Calculated properties

Within rev-vdW-DF2, the rhodium (100) surface with adsorbed CH₂CHCHCH₂ (1.16 nm² cell) is found to have a Φ(θ = 3.4 nm⁻²) of 4.10 eV and an average net Bader charge on each adsorbate at 3.4 nm^-2 of -0.27 e.
Within B2GP-PLYP-D3(BJ)//ωB97X-D3(BJ), the gas-phase ion-pair formation e⁻ + GaH2(hmds) → GaH2⁺ + hmds⁻ + e⁻ (hmds: bis(trimethylsilyl)amido) (remark: not checked against measurements) is found to have an Eth (thermochemical, 0 K) of 8.61 eV.
ZnTe (F-43m) with a substitutional bromine concentration of 1.1×10²¹ cm⁻³ (6.25% of the tellurium sublattice) (periodic array of neutral dopants, at the undoped r2SCAN+rVV10 lattice, no spin-orbit coupling) was studied in LAK on r2SCAN geometries (remark: not checked against measurements), where its doping-induced valence band edge shift (aligned at the host cores) equals -0.129 eV, its spectral weight retained by the valence band edge equals 93 %, its percentage contribution of bromine to the valence band maximum (VBM) equals 1.2 %, its energy shift of the bottom of the conduction band on doping, with the cores of the host atoms lined up equals -0.315 eV, its band-unfolding weight of the CBM state equals 86 % and its Br contribution to the conduction band minimum equals 3.8 %.
Within HSE06 hybrid DFT, N on O's site next to a vacancy of O in α-Al2O3 (R-3c) (net spin 1 μB at charge +2 and 0 μB at charge +1, in a metastable form at charge +2) (remark: such barriers missed their lab check, and real ones can be far lower) is found to have a hole capture barrier Eb (classical, CCD, initial charge state q = +1) of 0.01 eV and an Eb (Marcus), hole capture, q = +1 of 0.01 eV.
An O atom (bonded to 2 In and 2 Ga; 2.91 Å from the defect) at an O vacancy (charge +2; the missing O was bonded to 2 In and 1 Ga; nearest metals In at 2.0 Å, In at 2.3 Å, Ga at 2.5 Å, In at 3.1 Å and In at 3.4 Å) in amorphous In-Ga-Zn-O (In:Ga:Zn = 2:1:1) was studied in r2SCAN meta-GGA (remark: such values missed their lab check; a learned potential made the glass; includes a lasting rearrangement of the glass), where its ¹⁷O quadrupolar coupling constant C_Q equals 3.35 MHz and its ηQ equals 0.73.
a C DB (C3≡C•, central C on a top-layer Si site) near the SiO₂/4H-SiC interface (polar faces, model 4) (0.9 Å into the 4H-SiC from interface 1, the Si face, (0001), of 4H-SiC against SiO2, total charge -1, reaction: C-H → bare C + H in a nearby bond) was studied in HISS (remark: one path at one site in one model; the bonds that change differ from those named; the products have a lower arrangement; the same calculation in HSE06 missed its lab check), where its energy of the final state relative to the neutral passivated site alone and an electron at the conduction edge of 4H-SiC equals 3.69 eV.
A surface Ta atom (bonded to 4 N, and to Se of the adsorbate; 0.6 Å below the adsorbate-free surface's top heavy atom) beside reacted H2Se (split into HSe (on Ta) and H (on N)) on distorted form of the adsorbate-free c-TaN(100) surface (coverage 0.65 per nm²) was studied in r2SCAN on r2SCAN+rVV10 geometries (remark: the thin slab distorts; the surface is metastable, as it has a lower form; other products may be lower), where its net Bader charge of the tantalum atom in the ground state equals 1.47 e and its Bader atomic charge q(Ta) in the core-hole final state, hole charge counted equals 0.92 e.
The As_Ge-N_O complex in rutile GeO₂ (charge 0, Cs symmetry, local vibrational mode: the only one) was studied in PBEsol at r2SCAN's lattice (remark: its lab check passed, but had no case like this), where its harm. freq. equals 952 cm⁻¹.
Within r2SCAN on HSE06 geometries, Ca on Ga's site next to In on Ga's site in β-Ga2O3 (C2/m) (charge +1, spin 1, on the Ga site with 6 O at a mean 2.00 Å and the Ga site with 6 O at a mean 2.00 Å, about C1 symmetry, nucleus: Ga with 6 O at 1.93 to 2.07 Å, 5.26 Å from the atom with the most spin) is found to have a ⁶⁹Ga nuclear quadrupole coupling eQV_zz/h of 13.7 MHz and a Voronoi spin population of the atom of -0.006 electrons.
An ordered monolayer of the carboxylic acid C3H6O2 (R-COOH → RCOO* + ½ H2, R = ethyl) on bare Ta(110) (4.35 molecules per nm², 1 per cell) was studied in rev-vdW-DF2 (remark: not checked against measurements), where its bare-surface work function Φ0 equals 5.01 eV.
Within r2SCAN+rVV10, m-phase Hf₀.₅Zr₀.₅O₂ (P21/c) with a titanium content of 12.5% of all cations (clamped to the polar phase's (001) plane at -2% biaxial strain, in its own lowest orientation, one quasi-random Hf14Zr14Ti4O64 cell) is found to have a mean BEC of Ti of 5.19 e, a mean BEC of Hf of 5.25 e, a mean BEC of Zr of 5.32 e and a mean BEC of O of -2.64 e.
Within rev-vdW-DF2, an ordered monolayer of the alcohol C8H18O (R-OH → RO* + ½ H2, R = octyl) on clean TiN(100) (remark: this kind of calculation missed its lab check) is found to have a coverage Γ of lowest E per molecule (tested at 3.2, 3.74 and 4.48) of 3.74 molecules/nm².
The Al_Ge-In_Ge complex in diamond-cubic Ge (net spin 1 μB at charge -1 and 0 μB at charge -2) was studied in HISS (remark: the pair isn't bound at some charges; such values missed their lab check), where its emission FWHM at 0 K for electron capture in charge state -1 equals 0.14 eV and its free-to-bound emission linewidth at 0 K (hole capture in charge state -2) equals 0.12 eV.
Within ωB97M-V/SMD//B3LYP-D4, the aqueous reaction H2O2 + Si(OH)3(OSi(OH)2(NHSiH3)) → SiH3(NH2) + Si(OH)2(OOH)(OSi(OH)3) (undissociated molecules at 1 mol/L in pure water, no explicit solvent) (remark: checked against only a few measurements) is found to have a Gibbs free energy change for the reaction at 25 °C of -11.7 kJ/mol and an electronic reaction energy ΔE of -10.4 kJ/mol.
gaseous GaMe(OSiH3) (name: methyl(siloxo)gallium) was studied in binary-encounter-Bethe (BEB) theory on G0W0 levels//ωB97X-D3(BJ) (remark: this method missed its lab check), where its peak total electron-impact ionisation cross-section equals 12.4 Å².
The etch reaction BaF2(s) + NH3(g) → BaF2(NH3)(g) of bulk BaF2 (Fm-3m) was studied in ωB97M-V//r2SCAN+rVV10 (remark: only r2SCAN+rVV10 has a lab check's verdict), where its overall reaction energy per removed atom equals 3.44 eV.